Computed values

Q: What does r²SCAN+rVV10 give for a GaZn2GeSiAs5(051) slab (C2221)?
A: The surface energy σ is 0.90 J/m².

Task: estimate the DFT (r2SCAN) result for a cubic rhodium monosilicide(210) slab (P213).
Answer: surface energy σ 1.74 J/m²

Task: estimate the DFT (r2SCAN) result for an In3DyO6(101) slab (Pcca).
Answer: surface energy σ 1.30 J/m²

Q: What does DFT (r2SCAN) give for a CuBaNaSe2(115) slab (Fddd)?
A: The surface energy σ is 0.31 J/m².

Q: What does DFT (r2SCAN) give for the (001) surface of Y2Si2O7 (YDS) (P21/m)?
A: The surface energy σ is 1.08 J/m².

Task: estimate the DFT (r2SCAN) result for the (110) surface of ZnSiN2 (I-42d).
Answer: surface energy σ 2.32 J/m²

Task: estimate the DFT (r2SCAN) result for a La2SrO4(111) slab (Fd-3m).
Answer: surface energy σ 1.04 J/m²

Task: estimate the r²SCAN+rVV10 result for the (210) surface of InGaI3 (P21/c).
Answer: surface energy σ 0.18 J/m²

Task: estimate the DFT (r2SCAN) result for the (10-10) surface of Sr10O(AsO4)6 (P-6).
Answer: surface energy σ 0.77 J/m²

Task: estimate the r²SCAN+rVV10 result for the (100) surface of Li2AgAs (Cmcm).
Answer: surface energy σ 0.62 J/m²

Task: estimate the DFT (r2SCAN) result for a V2Ni6O9(2-1-16) slab (R-3).
Answer: surface energy σ 1.11 J/m²

Q: What does DFT (r2SCAN) give for a Pb26RbSe26F(11-20) slab (R3m)?
A: The surface energy σ is 0.35 J/m².

Q: What does DFT (PBEsol) give for the (113) surface of LiMg2Hf2TaN6 (Fddd)?
A: The surface energy σ is 1.46 J/m².

Task: estimate the r²SCAN+rVV10 result for the (010) surface of Ra(NO3)2 (radium nitrate) (P-1).
Answer: surface energy σ 0.25 J/m²

Q: What does DFT (r2SCAN) give for the (110) surface of Al2Si2O7 (C2/m)?
A: The surface energy σ is 0.76 J/m².

Task: estimate the r²SCAN+rVV10 result for an In3TlP4(101) slab (I-42m).
Answer: surface energy σ 0.88 J/m²

Q: What does DFT (r2SCAN) give for a Fe16ZrHf3Sc4(01-12) slab (R3m)?
A: The surface energy σ is 2.38 J/m².

Q: What does DFT (r2SCAN) give for the (110) surface of SrTa2O6 (strontium metatantalate) (I4/mmm)?
A: The surface energy σ is 1.14 J/m².

Q: What does DFT (r2SCAN) give for the (210) surface of Rb31BaLaTi7O32 (P1)?
A: The surface energy σ is 0.42 J/m².

Task: estimate the r²SCAN+rVV10 result for a ZrGe8Si3Se24(11-1) slab (P1).
Answer: surface energy σ 0.52 J/m²

Q: What does DFT (r2SCAN) give for a MoSnO4(110) slab (P213)?
A: The surface energy σ is 0.26 J/m².

Task: estimate the DFT (r2SCAN) result for an AlAuTe2(110) slab (I-42d).
Answer: surface energy σ 0.20 J/m²

Q: What does DFT (r2SCAN) give for a Sn3Ag4YTe8(02-21) slab (R-3m)?
A: The surface energy σ is 0.34 J/m².

Task: estimate the DFT (r2SCAN) result for a TiHf2Si2(221) slab (P4/mbm).
Answer: surface energy σ 2.21 J/m²

Q: What does DFT (r2SCAN) give for the (11-20) surface of Si9O17 (P31)?
A: The surface energy σ is 1.70 J/m².

Q: What does DFT (r2SCAN) give for a PdCu6O8(010) slab (Immm)?
A: The surface energy σ is 0.96 J/m².

Task: estimate the DFT (r2SCAN) result for a Cu2ThAs2(01-12) slab (P-3m1).
Answer: surface energy σ 0.67 J/m²

Task: estimate the DFT (r2SCAN) result for a Pd7SrClF15(11-23) slab (R3) (remark: may be polar).
Answer: surface energy σ 0.65 J/m²

Q: What does DFT (PBEsol) give for the (110) surface of Li3VO4 (Pmn21)?
A: The surface energy σ is 0.47 J/m².

Q: What does r²SCAN+U give for the (101) surface of LiMnPO4 (lithium manganese(II) phosphate) (Pnma)?
A: The surface energy σ is 0.73 J/m².

Q: What does DFT (r2SCAN) give for a Pt5Y4Ba(100) slab (Pnma)?
A: The surface energy σ is 0.53 J/m².

Q: What does DFT (PBEsol) give for a Zr2Hf2N5H(10-1) slab (C2)?
A: The surface energy σ is 1.77 J/m².